{"formula": "amorphous InGaZnO4 (cooled at 3 K/ps)", "case": "O atom (neighbours Zn at 2.05 Å (which has 4 O), In at 2.13 Å (5 O), In at 2.18 Å (5 O), In at 2.27 Å (4 O); 2.99 Å from the defect) at an O vacancy (charge +1; the missing O was bonded to 3 In; nearest metals In at 2.1 Å, In at 2.2 Å, In at 2.3 Å, Zn at 2.9 Å and Ga at 3.4 Å)", "xc": "LAK on r²SCAN geometries", "remark": "not checked against measurements; a learned potential made the glass; this form is never the stable one in HSE06", "¹⁷O isotropic hyperfine coupling constant [MHz]": -118, "principal value of A(¹⁷O) with the smallest magnitude [MHz]": -106, "¹⁷O hyperfine principal value (intermediate in magnitude) [MHz]": -106, "largest-magnitude ¹⁷O A-tensor principal component [MHz]": -142}
{"formula": "a-GaZnO (Ga:Zn = 1:2)", "case": "O atom (neighbours Zn at 1.87 Å (which has 3 O), Zn at 1.88 Å (4 O), Zn at 1.98 Å (4 O); 2.46 Å from the defect) at interstitial H (charge 0; as a hydroxyl; nearest metals Ga at 2.4 Å, Zn at 2.5 Å, Ga at 2.6 Å, Zn at 2.7 Å and Zn at 2.8 Å)", "xc": "r2SCAN", "remark": "not checked against measurements; a learned potential made the glass; this form is never the stable one in HSE06", "¹⁷O isotropic hyperfine coupling constant [MHz]": -67.4, "principal value of A(¹⁷O) with the smallest magnitude [MHz]": -55.7, "¹⁷O hyperfine principal value (intermediate in magnitude) [MHz]": -56.0, "largest-magnitude ¹⁷O A-tensor principal component [MHz]": -90.4}
{"formula": "a-InGaO (In:Ga = 1:1)", "case": "O atom (neighbours Ga at 1.87 Å (which has 4 O), In at 2.10 Å (6 O), In at 2.11 Å (6 O); H at 2.11 Å; 2.11 Å from the defect) at interstitial H (charge 0; as H on metal; nearest metals Ga at 1.9 Å, Ga at 2.5 Å, In at 2.7 Å, Ga at 2.7 Å and In at 2.7 Å)", "xc": "HSE06 on r²SCAN geometries", "remark": "a learned potential made the glass; this form is never the stable one in HSE06", "¹⁷O isotropic hyperfine coupling constant [MHz]": -35.0, "principal value of A(¹⁷O) with the smallest magnitude [MHz]": -6.0, "¹⁷O hyperfine principal value (intermediate in magnitude) [MHz]": -7.0, "largest-magnitude ¹⁷O A-tensor principal component [MHz]": -93.0}
{"formula": "a-GaZnO (Ga:Zn = 2:1)", "case": "O atom (neighbours Ga at 1.84 Å (which has 4 O), Ga at 1.87 Å (4 O), Ga at 2.13 Å (4 O); 4.8 Å from the defect) at an O vacancy holding one H (charge 0; as H on metal; the missing O was bonded to 3 Ga; nearest metals Ga at 1.5 Å, Ga at 2.0 Å, Ga at 2.7 Å, Zn at 2.8 Å and Zn at 3.4 Å)", "xc": "HSE06 on r²SCAN geometries", "remark": "not checked against measurements; a learned potential made the glass; this form is never the stable one in HSE06", "¹⁷O isotropic hyperfine coupling constant [MHz]": -160, "principal value of A(¹⁷O) with the smallest magnitude [MHz]": -148, "¹⁷O hyperfine principal value (intermediate in magnitude) [MHz]": -148, "largest-magnitude ¹⁷O A-tensor principal component [MHz]": -185}
{"formula": "a-InZnO (In:Zn = 1:2)", "case": "O atom (neighbours Zn at 1.92 Å (which has 5 O), In at 2.09 Å (6 O), In at 2.14 Å (5 O), Zn at 2.14 Å (5 O); 2.5 Å from the defect) at interstitial H (charge 0; as H on metal; nearest metals Zn at 1.7 Å, In at 2.2 Å, Zn at 2.3 Å, Zn at 2.7 Å and In at 3.2 Å)", "xc": "r2SCAN", "remark": "a learned potential made the glass; the structure isn't a minimum in HSE06; this form is never the stable one in HSE06", "¹⁷O isotropic hyperfine coupling constant [MHz]": -8.9, "principal value of A(¹⁷O) with the smallest magnitude [MHz]": 6.1, "¹⁷O hyperfine principal value (intermediate in magnitude) [MHz]": 6.1, "largest-magnitude ¹⁷O A-tensor principal component [MHz]": -39.0}
{"formula": "amorphous 1:4:1 indium-gallium-zinc oxide", "case": "O atom (neighbours Ga at 1.83 Å (which has 4 O), Ga at 1.87 Å (5 O), In at 2.16 Å (5 O); 3.25 Å from the defect) at an O vacancy (charge +1; the missing O was bonded to 1 Ga and 2 Zn; nearest metals Zn at 1.6 Å, Ga at 2.0 Å, Zn at 2.2 Å, Ga at 3.2 Å and In at 3.6 Å)", "xc": "LAK on r²SCAN geometries", "remark": "not checked against measurements; a learned potential made the glass; this form is never the stable one in HSE06", "¹⁷O isotropic hyperfine coupling constant [MHz]": -27.9, "principal value of A(¹⁷O) with the smallest magnitude [MHz]": -18.5, "¹⁷O hyperfine principal value (intermediate in magnitude) [MHz]": -18.9, "largest-magnitude ¹⁷O A-tensor principal component [MHz]": -46.3}
{"formula": "amorphous 1:3:6 indium-gallium-zinc oxide", "case": "O atom (neighbours Ga at 1.92 Å (which has 3 O), Zn at 1.95 Å (4 O), Zn at 2.09 Å (4 O), Zn at 2.11 Å (4 O); 2.79 Å from the defect) at an O vacancy (charge +1; the missing O was bonded to 1 In, 2 Ga and 1 Zn; nearest metals Ga at 1.7 Å, Zn at 2.2 Å, In at 2.6 Å, Ga at 2.8 Å and Ga at 3.1 Å)", "xc": "r2SCAN", "remark": "not checked against measurements; a learned potential made the glass; this form is never the stable one in HSE06", "¹⁷O isotropic hyperfine coupling constant [MHz]": -89.0, "principal value of A(¹⁷O) with the smallest magnitude [MHz]": -78.0, "¹⁷O hyperfine principal value (intermediate in magnitude) [MHz]": -78.0, "largest-magnitude ¹⁷O A-tensor principal component [MHz]": -112}
{"formula": "Ga2O3 in the amorphous state", "case": "O atom (neighbours Ga at 1.83 Å (which has 3 O), Ga at 1.88 Å (5 O), Ga at 1.98 Å (5 O); 2.91 Å from the defect) at an O vacancy (charge +1; the missing O was bonded to 3 Ga; nearest metals Ga at 1.9 Å, Ga at 2.2 Å, Ga at 2.6 Å, Ga at 2.7 Å and Ga at 2.9 Å)", "xc": "r2SCAN", "remark": "not checked against measurements; a learned potential made the glass; this form is never the stable one in HSE06", "¹⁷O isotropic hyperfine coupling constant [MHz]": -39.6, "principal value of A(¹⁷O) with the smallest magnitude [MHz]": -26.5, "¹⁷O hyperfine principal value (intermediate in magnitude) [MHz]": -26.9, "largest-magnitude ¹⁷O A-tensor principal component [MHz]": -65.4}
{"formula": "amorphous 2:1:1 indium-gallium-zinc oxide", "case": "O atom (neighbours Zn at 1.97 Å (which has 4 O), In at 2.15 Å (4 O), In at 2.16 Å (5 O), In at 2.44 Å (6 O); 2.57 Å from the defect) at interstitial H (charge 0; as H on metal; nearest metals Zn at 1.8 Å, Zn at 1.9 Å, In at 2.0 Å, Zn at 2.4 Å and Ga at 3.2 Å)", "xc": "r2SCAN", "remark": "a learned potential made the glass; this form is never the stable one in HSE06", "¹⁷O isotropic hyperfine coupling constant [MHz]": -23.1, "principal value of A(¹⁷O) with the smallest magnitude [MHz]": -7.9, "¹⁷O hyperfine principal value (intermediate in magnitude) [MHz]": -8.1, "largest-magnitude ¹⁷O A-tensor principal component [MHz]": -53.3}
{"formula": "amorphous In-Ga-Zn oxide (In:Ga:Zn = 1:3:2)", "case": "O atom (neighbours Ga at 1.83 Å (which has 4 O), Zn at 1.89 Å (4 O), Zn at 1.91 Å (4 O); 2.87 Å from the defect) at an O vacancy (charge +1; the missing O was bonded to 2 Ga and 2 Zn; nearest metals Zn at 1.4 Å, Ga at 1.8 Å, Zn at 2.3 Å, Ga at 2.3 Å and Ga at 3.4 Å)", "xc": "r2SCAN", "remark": "not checked against measurements; a learned potential made the glass; this form is never the stable one in HSE06", "¹⁷O isotropic hyperfine coupling constant [MHz]": -38.1, "principal value of A(¹⁷O) with the smallest magnitude [MHz]": -25.7, "¹⁷O hyperfine principal value (intermediate in magnitude) [MHz]": -25.8, "largest-magnitude ¹⁷O A-tensor principal component [MHz]": -62.8}
{"formula": "amorphous 1:2:1 indium-gallium-zinc oxide", "case": "O atom (neighbours Ga at 1.87 Å (which has 4 O), Ga at 1.93 Å (3 O), Zn at 1.96 Å (4 O), In at 2.64 Å (5 O); 2.91 Å from the defect) at an O vacancy (charge +1; the missing O was bonded to 1 In and 2 Ga; nearest metals Ga at 1.8 Å, Ga at 2.3 Å, In at 3.3 Å, In at 3.3 Å and Ga at 3.5 Å)", "xc": "LAK on r²SCAN geometries", "remark": "not checked against measurements; a learned potential made the glass; this form is never the stable one in HSE06", "¹⁷O isotropic hyperfine coupling constant [MHz]": -78.0, "principal value of A(¹⁷O) with the smallest magnitude [MHz]": -68.0, "¹⁷O hyperfine principal value (intermediate in magnitude) [MHz]": -68.0, "largest-magnitude ¹⁷O A-tensor principal component [MHz]": -98.0}
{"formula": "amorphous 5:1:6 indium-gallium-zinc oxide", "case": "O atom (neighbours Ga at 1.96 Å (which has 4 O), Zn at 2.00 Å (4 O), In at 2.23 Å (6 O); H at 1.94 Å; 1.94 Å from the defect) with the most spin in its sphere at interstitial H (charge 0; as H on metal; nearest metals Ga at 1.8 Å, Zn at 2.6 Å, Zn at 2.7 Å, Ga at 2.7 Å and In at 3.1 Å)", "xc": "r2SCAN", "remark": "a learned potential made the glass; this form is never the stable one in HSE06", "¹⁷O isotropic hyperfine coupling constant [MHz]": -86.0, "principal value of A(¹⁷O) with the smallest magnitude [MHz]": -28.0, "¹⁷O hyperfine principal value (intermediate in magnitude) [MHz]": -30.0, "largest-magnitude ¹⁷O A-tensor principal component [MHz]": -198}